NbN on nitride planes Al·Al·Al·Al·Al·Al·Al·Al·Al·Al·Al·Ga·Ga·Ga on GaN at −1% strain, In in channel plane 2 was studied in LDA (remark: planes in order from the GaN), where its sheet density equals 31.4 10¹²/cm², its mean barrier height equals 1.81 eV, its least buckling of a nitride plane equals 0.56 Å, its depth of the electron gas equals 3.41 Å and its subband splitting equals 0.972 eV.